First-principles data

We ran r2SCAN+rVV10 on the reaction Ru(dmbd)(CO)3 → RuC9H10O3* (in which the surface's O-H bond parts; Ru(dmbd)(CO)3 = tricarbonyl(2,3-dimethylbutadiene)ruthenium) on hydroxylated monoclinic HfO2(-111), with 2.3 terminal OH and 2.3 bridging OH per nm² (1.31 nm² cell) (remark: this method missed its lab check on barriers) and found that its ETS − EIS, with the adsorbed state as initial state (IS) is 0.79 eV and its transition-state energy referenced to the reactants at infinite separation is -0.35 eV. We ran transition-state theory on r2SCAN+rVV10 on the reaction [C8H20NSi]* + Ru(EtCp)2 → EtCp* + [C8H20NSi]Ru(EtCp)* (Ru(EtCp)2 = bis(ethylcyclopentadienyl)ruthenium) at a full inhibitor layer of butyl(dimethylamino)dimethylsilane (bound by SiMe2(nBu)(NMe2) → SiC8H20N* + ½ H2; 1.3 per nm²), less one molecule per cell, on clean Cu(111) (1.48 nm² cell, gas at 10 Pa) (remark: not checked against measurements; from a constrained structure, not a true saddle; the final products' energy is unknown; with estimated vibrations) and found that its log10 of the net rate per site in s⁻¹ at 150 °C, ignoring competing reactions is -44.4, its log10 of the net rate per site in s⁻¹ at 250 °C, ignoring competing reactions is -36.0 and its log10 of the net rate per site in s⁻¹ at 350 °C, ignoring competing reactions is -30.3. We ran HSE06-D3(BJ)//r2SCAN+rVV10 on MoO2Cl2 adsorbed on a full inhibitor layer of acetic acid (bound by AcOH + OH* → C2H3O2* + H2O; 5.4 per nm²) on amorphous Al₂O₃ surface with an OH density of 7.2 nm⁻² (1.11 nm² cell) (remark: not checked against measurements; one patch of a glass that a learned potential made; the reference layer relaxed to a lower form; the slab has a lower form) and found that its adsorption energy of the intact molecule, negative when bound is -0.96 eV. When the reaction N-H* + HfCp(NMe2)3 → N-Hf(C5H5)(NMe2)2* + HNMe2 (HfCp(NMe2)3 = (cyclopentadienyl)tris(dimethylamido)hafnium) on NH₂/NH-terminated amorphous Si₃N₄ (4.3 NH₂/nm², 4.3 NH/nm²) (1.16 nm² cell) is calculated with r2SCAN+rVV10 (remark: one patch of a glass that a learned potential made; the slab has a lower form), the H–N separation at the saddle point for the bond that forms is 1.35 Å, the Hf–N separation at the saddle point for the bond that forms is 2.56 Å, the N–H separation at the saddle point for the bond that breaks is 1.25 Å, the Hf–N separation at the saddle point for the bond that breaks is 2.26 Å, the lower bound on the imaginary frequency along the reaction coordinate at the transition state is 925 1/cm and the ZPE(TS) − ZPE(separated reactants) is -0.03 eV. We ran transition-state theory on HSE06-D3(BJ)//r2SCAN+rVV10 on the reaction O-[C3H9Si]* + Si(NCO)4 → O-Si(NCO)3* + [C3H9Si]NCO at a full inhibitor layer of (dimethylamino)trimethylsilane (bound by SiMe3(NMe2) + H* → SiC3H9* + C2H7N; 0.7 per nm²) on methylated a-SiO₂ slab modeling SiOCH, bearing 2.8 Si-CH₃ groups and 1.4 OH groups per nm² (1.45 nm² cell, gas at 10 Pa) (remark: not checked against measurements; one patch of a glass that a learned potential made; the slab may have a lower form; with estimated vibrations) and found that its log10 of the net rate per site in s⁻¹ at 150 °C, ignoring competing reactions is -23.2, its log10 of the net rate per site in s⁻¹ at 250 °C, ignoring competing reactions is -19.3 and its log10 of the net rate per site in s⁻¹ at 350 °C, ignoring competing reactions is -16.7. We ran transition-state theory on optB88-vdW//r2SCAN+rVV10 on tetrakis(dimethylamido)hafnium adsorbed on a full inhibitor layer of ethanol (bound by EtOH + OH* → C2H5O* + H2O; 5.7 per nm²), less one molecule per cell, on native cobalt oxide, modelled as wurtzite CoO(0001) with 5.7 bridging OH/nm² (1.40 nm² cell, gas at 10 Pa) (remark: not checked against measurements; this method nearly closes the oxide's gap; with estimated vibrations) and found that its log10 of the equilibrium fractional coverage by the intact molecule at 250 °C, ignoring reactions is -7.9. We ran optB88-vdW//r2SCAN+rVV10 on the reaction O-H* + Ru(EtCp)2 → O-Ru(EtCp)* + EtCpH (Ru(EtCp)2 = bis(ethylcyclopentadienyl)ruthenium) at a full inhibitor layer of aniline (bound by aniline + OH* → C6H6N* + H2O; 4.3 per nm²) on amorphous InGaZnO₄ surface with an OH density of 6.9 nm⁻² (1.16 nm² cell) (remark: not checked against measurements; one patch of a glass that a learned potential made; the slab has a lower form) and found that its reaction energy to the adsorbed products, relative to the separated reactants is 2.72 eV and its energy of the separated products relative to the separated reactants is 2.43 eV. When the reaction MoH(C5H5)2* + H2 → MoH2(C5H5)* + CpH on TiN(111), with a full layer of O in the places of the next N, and H on one O in three, carrying the product of O-H* + MoCp2H2 → O-MoH(C5H5)2* + H2 (0.93 nm² cell) is calculated with r2SCAN+rVV10 (remark: not checked against measurements; from a constrained structure, not a true saddle; the precursor's own reaction is doubtful; the reference surface relaxed to a lower form), the ETS − EIS, with the adsorbed state as initial state (IS) is 1.26 eV and the transition-state energy referenced to the reactants at infinite separation is 1.14 eV. We ran transition-state theory on rev-vdW-DF2//r2SCAN+rVV10 on the reaction N-H* + Hf(OtBu)4 → N-Hf(OtBu)3* + tBuOH (Hf(OtBu)4 = tetrakis(tert-butoxo)hafnium) on amorphous Si₂N₂O surface model with NH₂, OH and NH groups at respective areal densities of 1.7, 3.4 and 3.4 nm⁻² (1.18 nm² cell, gas at 10 Pa) (remark: this method missed its lab check on sticking probabilities; a lower, reacted state exists; crowded by its periodic images; its edge-sharing tetrahedra may be unusually reactive; one patch of a glass that a learned potential made; the slab has a lower form; with estimated vibrations) and found that its log10 of the net rate per site in s⁻¹ at 150 °C, ignoring competing reactions is -1.5, its log10 of the net rate per site in s⁻¹ at 250 °C, ignoring competing reactions is -2.4, its log10 of the net rate per site in s⁻¹ at 350 °C, ignoring competing reactions is -2.9 and its log10 of the net rate per site in s⁻¹ at 450 °C, ignoring competing reactions is -3.4. When H2O adsorbed on a full inhibitor layer of trimethoxy(phenyl)silane (bound by SiPh(OMe)3 → SiC9H13O3* + ½ H2; 1.3 per nm²) on clean W(110) (1.48 nm² cell) is calculated with transition-state theory on optB88-vdW//r2SCAN+rVV10 (remark: r2SCAN+rVV10 missed its lab check on layers' densities and losses; includes a rearrangement of the surface; some of the layer's molecules broke further as it was packed), the Arrhenius Ea for molecular desorption at 250 °C is 0.74 eV, the log10 of the molecular desorption rate constant in s⁻¹ at 150 °C is 7.4, the log10 of the molecular desorption rate constant in s⁻¹ at 250 °C is 9.2, the log10 of the molecular desorption rate constant in s⁻¹ at 350 °C is 10.3 and the log10 of the molecular desorption rate constant in s⁻¹ at 450 °C is 11.1. When the reaction Cl* + Si3H8 → SiH3* + SiH2(SiH3)Cl on (2×1)-reconstructed Si₀.₅Ge₀.₅(100) with each dimer atom capped by one Cl (1.22 nm² cell, gas at 10 Pa) is calculated with transition-state theory on rev-vdW-DF2//r2SCAN+rVV10 (remark: this method missed its lab check on sticking probabilities; a lower path may exist; one random arrangement of the alloy; with estimated vibrations), the log10 of the net rate per site in s⁻¹ at 150 °C, ignoring competing reactions is -18.8, the log10 of the net rate per site in s⁻¹ at 250 °C, ignoring competing reactions is -15.4, the log10 of the net rate per site in s⁻¹ at 350 °C, ignoring competing reactions is -13.1 and the log10 of the net rate per site in s⁻¹ at 450 °C, ignoring competing reactions is -11.4. When the reaction Ru(acac)2(CO)2 → Ru(acac)(CO)2* + acac* (Ru(acac)2(CO)2 = bis(acetylacetonato)dicarbonylruthenium) at a full inhibitor layer of butanethiol (bound by BuSH → C4H9S* + ½ H2; 5.7 per nm²), less one molecule per cell, on clean Ru(0001) (1.57 nm² cell, gas at 10 Pa) is calculated with transition-state theory on rev-vdW-DF2//r2SCAN+rVV10 (remark: not checked against measurements; from a constrained structure, not a true saddle; the final products' energy is unknown; with estimated vibrations), the log10 of the net rate per site in s⁻¹ at 150 °C, ignoring competing reactions is -50.1, the log10 of the net rate per site in s⁻¹ at 250 °C, ignoring competing reactions is -41.2 and the log10 of the net rate per site in s⁻¹ at 350 °C, ignoring competing reactions is -35.1. We ran transition-state theory on optB88-vdW//r2SCAN+rVV10 on the reaction O-H* + Ru(EtCp)2 → O-Ru(EtCp)* + EtCpH (Ru(EtCp)2 = bis(ethylcyclopentadienyl)ruthenium) at a full inhibitor layer of aniline (bound by aniline + OH* → C6H6N* + H2O; 3.8 per nm²), less one molecule per cell, on disordered RuO2 layer on Ru(0001), with 3.8 OH per nm² (a model of ruthenium's native oxide) (1.57 nm² cell, gas at 10 Pa) (remark: not checked against measurements; its electronic state is in doubt; one patch of a glass that a learned potential made; with estimated vibrations) and found that its log10 k_fwd (k_fwd in s⁻¹, adsorbed reactant) at 250 °C is -8.5. When the reaction O-H* + MoCl5 → O-MoCl4* + HCl at a full inhibitor layer of butanal (bound by butanal + H* → C4H9O*; 3.0 per nm²), less one molecule per cell, on hydroxylated m-ZrO₂(1̄11) with 4.5 bridging OH/nm² (1.33 nm² cell) is calculated with r2SCAN+rVV10 (remark: not checked against measurements), the transition-state energy referenced to the reactants at infinite separation is -0.98 eV, the ETS − EIS, with the adsorbed state as initial state (IS) is 0.62 eV, the transition-state energy difference between the inhibited and uninhibited surfaces (inhibited − uninhibited, each at its best site) is 1.11 eV, the reaction energy to the adsorbed products, relative to the separated reactants is -1.87 eV and the energy of the separated products relative to the separated reactants is -1.47 eV. We ran transition-state theory on r2SCAN+rVV10 on bis(cyclopentadienyl)ruthenium adsorbed on 4H-SiC(0001) with each outermost Si atom capped by a single OH (0.98 nm² cell) (remark: not checked against measurements; on the hexagonally stacked one of this polytype's two terraces) and found that its Arrhenius Ea for molecular desorption at 250 °C is 0.45 eV, its log10 of the attempt frequency for molecular desorption in s⁻¹ at 250 °C is 16.3, its log10 of the molecular desorption rate constant in s⁻¹ at 150 °C is 10.9, its log10 of the molecular desorption rate constant in s⁻¹ at 250 °C is 11.9, its log10 of the molecular desorption rate constant in s⁻¹ at 350 °C is 12.6 and its log10 of the molecular desorption rate constant in s⁻¹ at 450 °C is 13.1. When the reaction Ru(tmm)(CO)3 → Ru(tmm)(CO)2* + CO* (Ru(tmm)(CO)3 = tricarbonyl(trimethylenemethane)ruthenium) at a full inhibitor layer of butanal (bound by butanal → C4H7O* + ½ H2; 5.9 per nm²), less one molecule per cell, on clean Mo(110) (1.54 nm² cell, gas at 10 Pa) is calculated with transition-state theory on r2SCAN+rVV10 (remark: not checked against measurements; a spectator ligand has slipped on or left its metal; from a constrained structure, not a true saddle; the inhibitors move aside, over an unknown barrier; the top may be a constrained point on the way into the layer; the top may be too high; with estimated vibrations), the log10 of the net rate per site in s⁻¹ at 150 °C, ignoring competing reactions is -21.8 and the log10 of the net rate per site in s⁻¹ at 250 °C, ignoring competing reactions is -18.1.